Simulation summary

PBEsol predicts that the band of the Si-C stretch of CH3 bonded to Si (one mode per cell) at the reacting site after the step SiH3CH3(g) → SiH3* + CH3* (at two bonded surface atoms (bare Si and bare Si)) on Si(110) covered with hydrogen except at the reacting site (lateral cell size 1.3 nm²) (remark: not checked against measurements; the product may have lower forms) has an IIR per cell (E ⊥ surface) of 0.8 km/mol.
PBEsol predicts that the band of the bend of OH bonded to Si (the lower in wavenumber of 2 such; 3 modes per cell) at the reacting site before the step O-H* + O-Ru(C5H5)* → (O)2Ru* + CpH (earlier: RuCp2 binds at O-H and loses Cp as CpH) on amorphous SiO₂ surface model (OH coverage = 4.1 nm⁻²) (lateral cell size 1.5 nm²) (remark: not checked against measurements; one small patch, and a learned potential made the glass) has an IIR per cell (E ⊥ surface) of 87 km/mol.